| Crystal | Space group | Case | Theory | VBM depth below vacuum [eV] |
|---|---|---|---|---|
| GeSiO4(100) slab | Cmmm | slab thickness = 12.3 Å | PBE | 8.01 |
| PbSiC2 | P3m1 | (11-20) surface, 6.8 Å film | PBE | 4.82 |